Simulation summary

* orthorhombic K2P3 in Fddd, neutral missing potassium atom (v(K)) (8-fold site), 40-atom supercell: r²SCAN mean outward shift of the defect site's first shell of neighbours 0.050 Å, largest shift of a host atom 0.211 Å
* tetragonal Zr4NiGe in I422, neutral missing germanium atom (v(Ge)), 24-atom supercell: r²SCAN mean outward shift of the defect site's first shell of neighbours -0.033 Å, largest shift of a host atom 0.143 Å
* tetragonal TiVAl2 in P4/mmm, neutral missing aluminum atom (Va(Al)), 36-atom supercell: r²SCAN mean outward shift of the defect site's first shell of neighbours -0.021 Å, largest shift of a host atom 0.043 Å
* cubic ZrBi in P213, neutral missing zirconium atom (v(Zr)), 32-atom supercell: r²SCAN mean outward shift of the defect site's first shell of neighbours -0.004 Å, largest shift of a host atom 0.086 Å
* monoclinic CdIn2S2Se2 in C2, neutral missing indium atom (v(In)) (site 1 of 2), 35-atom supercell: r²SCAN mean outward shift of the defect site's first shell of neighbours -0.522 Å, largest shift of a host atom 1.091 Å
* hexagonal tungsten tetraboride in P63/mmc, neutral missing tungsten atom (v(W)), 40-atom supercell: r²SCAN mean outward shift of the defect site's first shell of neighbours 0.002 Å, largest shift of a host atom 0.047 Å
* orthorhombic iron(III) vanadate in Imma, neutral missing vanadium atom (Va(V)), 24-atom supercell: PBEsol mean outward shift of the defect site's first shell of neighbours 0.214 Å, largest shift of a host atom 0.298 Å
* tetragonal Ca2MgGa3Al4 in P-4m2, neutral missing calcium atom (v(Ca)), 30-atom supercell: r²SCAN mean outward shift of the defect site's first shell of neighbours -0.020 Å, largest shift of a host atom 0.078 Å
* monoclinic Mg7YZn5 in Cm, neutral missing magnesium atom (v(Mg)) (next to 6 Mg, 2 Y and 4 Zn), 26-atom supercell: r²SCAN mean outward shift of the defect site's first shell of neighbours -0.049 Å, largest shift of a host atom 0.323 Å
* orthorhombic TiMo3Se8 in Pmm2, neutral missing selenium atom (v(Se)) (site 3 of 4), 48-atom supercell: r2SCAN+rVV10 mean outward shift of the defect site's first shell of neighbours -0.035 Å, largest shift of a host atom 0.078 Å
* tetragonal YRhAl5 in P4/mmm, neutral missing rhodium atom (v(Rh)), 56-atom supercell: r²SCAN mean outward shift of the defect site's first shell of neighbours -0.058 Å, largest shift of a host atom 0.072 Å
* tetragonal MoRu4Al3 in P4/mmm, neutral missing aluminum atom (v(Al)) (site 1 of 3), 32-atom supercell: r²SCAN mean outward shift of the defect site's first shell of neighbours -0.027 Å, largest shift of a host atom 0.056 Å
* cubic IrPd7 in Fm-3m, neutral missing iridium atom (v(Ir)), 32-atom supercell: r²SCAN mean outward shift of the defect site's first shell of neighbours 0.006 Å, largest shift of a host atom 0.006 Å
* monoclinic In7GaP6As2 in Pm, neutral missing arsenic atom (v(As)) (next to 2 Ga and 2 In), 32-atom supercell: r²SCAN mean outward shift of the defect site's first shell of neighbours -0.081 Å, largest shift of a host atom 0.546 Å
* orthorhombic TaWSe4 in Pmma, neutral missing tungsten atom (v(W)), 24-atom supercell: r2SCAN+rVV10 mean outward shift of the defect site's first shell of neighbours 0.063 Å, largest shift of a host atom 0.166 Å
* triclinic H8CdC4N6S4 in P-1, neutral antisite sulfur on the carbon sublattice (S(C)) (2-fold site), 46-atom supercell: r2SCAN+D3(BJ) mean outward shift of the defect site's first shell of neighbours 0.059 Å, largest shift of a host atom 0.214 Å